First-principles data

| crystal | space group | system | functional | remark | result |
|---|---|---|---|---|---|
| CuAu-type InGaAs2 | - | arsenic antisite on the gallium site (AsGa), In and Ga in alternate (001) planes (the real alloy is mostly random), charge 0, atom: Ga with 4 As at 2.44 to 2.48 Å, 4.3 Å from the defect | HSE06 ΔSCF on r2SCAN geometries | such values missed their lab check, which had only other elements; one k-point can split like atoms by about 0.3 eV | Ga 2p binding energy shift with respect to the pristine bulk -0.10 eV |
| w-AlN | - | substitutional phosphorus on the aluminum site (PAl), charge -1, spin 1/2, about Cs symmetry, nucleus: N with 4 Al at 1.88 to 1.91 Å, 3.29 Å from the atom with the most spin, mean of 2 alike | DD-PBE0 on HSE06 geometries | this charge is never the stable one | isotropic part of the nitrogen-14 hyperfine tensor 4.06 MHz; ¹⁴N anisotropic hyperfine constant b (A∥ = a + 2b) 0.67 MHz; ¹⁴N nuclear quadrupole coupling constant -0.15 MHz; Voronoi atomic spin population ρ 0.017 electrons |
| TaSi2 | P6222 | Ge migration by the interstitial mechanism | PBEsol on r2SCAN geometries | not checked against measurements | migration barrier Em (∥ [001]) 0.79 eV; migration barrier in all three dimensions 1.17 eV; E_sol of Ge at the highest saddle point (μ_Ge = E_bulk) 5.37 eV; E_int − E_min, with E_int for the true interstitial and E_min for the lowest-energy form, on a host site 0.43 eV; migration barrier for purely interstitial diffusion, without occupying a host lattice site 1.59 eV |
| gas-phase reaction Al(N(CH3)2)2Br → AlH(N(CH3)2)Br + CH3NCH2 | - | - | RPBE//PBE0-D3(BJ) | not checked against measurements | reaction enthalpy at 298 K 119.7 kJ mol⁻¹ |
| Hf0.25Zr0.75O2 in the polar orthorhombic phase (space group Pca2_1, No. 29) with uncompensated V_O on 3.12% of O sites | - | stress-free, one quasi-random Zr24Hf8O62 cell | r2SCAN+rVV10 | - | average Bader charge of Hf 2.71 e; average Bader charge of Zr 2.59 e; average Bader charge of O -1.35 e |
| La-for-Hf substitution at the (010)-plane 180° ferroelectric domain wall in o-phase (Pca2_1) Hf0.5Zr0.5O2 | - | with the tetragonal pattern reversed and the polar layers in register, which is locally Pbca, cations ordered in planes that alternate along c, charge -1, defect at (0, 0, 0) of the non-polar parent's cell, one defect per 53 Å² of wall | PBEsol on r2SCAN+rVV10 geometries | not checked against measurements; uncorrected for its images' field, which can attract the wall | energy of attraction between the defect and the domain wall (negative if they repel) 0.071 eV; absolute value of the defect energy difference between the two domains 0.000 eV |
| the gas-phase dissociative electron attachment e⁻ + MoHF → MoH + F⁻ | - | - | PBE0-D3(BJ)//ωB97X-D3(BJ) | not checked against measurements | minimum energy thermochemically required for the reaction at 0 K 1.67 eV |
| CH3C(O)CHC(CH2)O on Si-precovered Ru(0001) (15.7 Si/nm²) | - | 1.59 nm² cell | RPBE//rev-vdW-DF2 | the same calculation in rev-vdW-DF2 missed its lab check on clean surfaces; the search may have missed a lower arrangement of the layer | ΔE_form with CH4, H2O and H2 gases as the energy reference 5.70 eV |
| a-InGaZnO (In:Ga:Zn = 2:1:1) | - | In atom (bonded to 6 O at 2.11 to 2.47 Å), defect-free, quenched sample 3 | HSE06 on r2SCAN geometries | such values missed their lab check, which had only other elements; a learned potential made the glass | C_Q(¹¹⁵In) -98 MHz |
| parallel bilayer of trigonal prismatic WS2 with metal over metal and anion over anion | - | at -2% biaxial strain, sites lettered from the bottom, anions in capitals | HSE06-D3(BJ) on r2SCAN+rVV10 geometries | not checked against measurements; sensitive to the layer spacing, which this method didn't relax | energy relative to AbA BcB stacking 116.94 meV per unit cell |
| monoclinic HfO2 | P21/c, No. 14 | substitutional silver on the hafnium site (AgHf), in its lowest form at each charge | DFT-r2SCAN | not checked against measurements | relaxation volume for q = -2, EF at the VBM 7.6 Å^3; relaxation volume for q = -2, EF at the CBM 5.9 Å^3 |
| SiBrCH3 adsorbed on Si-terminated HfSi(210) (axes b < c < a) | - | - | RPBE//rev-vdW-DF2 | the same calculation in rev-vdW-DF2 missed its lab check; some starts fell apart, so it may be short-lived | reaction energy of formation from gaseous CH4, SiH4, HBr and H2 -0.82 eV |